{"formula": "orthorhombic iron scandium silicide (FeSc2Si2)", "sg": "No. 71", "xc": "SevenNet-0 (machine-learned potential)", "B0 [GPa]": 113}
{"formula": "YHfIr2", "sg": "P4/mmm", "xc": "MACE-MPA-0 (machine-learned potential)", "B0 [GPa]": 150}
{"formula": "cubic Ag3AsSe4", "sg": "No. 215", "xc": "DFT-PBEsol", "B0 [GPa]": 58}
{"formula": "hexagonal molybdenum cobalt boride (MoCo3B2)", "sg": "No. 191", "xc": "DFT-PBEsol", "B0 [GPa]": 309}
{"formula": "monoclinic FeCu2 intermetallic", "sg": "No. 11", "xc": "PET-OMat-S (machine-learned potential)", "remark": "not the ground state", "B0 [GPa]": 145}
{"formula": "cubic Ag3SeH", "sg": "No. 221", "xc": "DFT (LDA)", "B0 [GPa]": 119}
{"formula": "tetragonal BiCa4S2Cl", "sg": "No. 139", "xc": "WC", "B0 [GPa]": 46}
{"formula": "rhombohedral ScB6As7", "sg": "No. 146", "case": "at the lattice parameters of AlB6As7", "xc": "DFT-PBEsol", "B0 [GPa]": 128}